Calculated properties

Crystal & System & Functional & Remark & Intrinsic activation energy of the surface step, from the adsorbed reactant [eV] & Transition-state energy relative to the gas-phase reactant [eV] \\
\hline
reaction Ru(CH2CHCHCH2)(PhEt)* → Ru(CH2CHCHCH2)* + PhEt* on Ru(0001) precovered with 3.8 NH per nm² & 1.59 nm² cell, PhEt: ethylbenzene & r²SCAN+rVV10//rev-vdW-DF2 & the same calculation in rev-vdW-DF2 missed its lab check on clean surfaces' barriers; the top lies below the separated reactants or products & -0.01 & -2.51 \\